Within LAK on r²SCAN geometries, a Ga atom (bonded to 4 O; 3.66 Å from the defect) at interstitial H (charge -1; as a hydroxyl; nearest metals In at 2.6 Å, Ga at 2.6 Å, Ga at 3.1 Å, In at 3.3 Å and Ga at 3.4 Å) in amorphous InGaZnO4 of low density (5.53 g/cm³) (remark: such values missed their lab check; a learned potential made the glass; metals trap two of the electrons, and in HSE06 such forms are almost never as stable as charge +1) is found to have a quadrupole coupling C_Q of ⁷¹Ga of -12.2 MHz.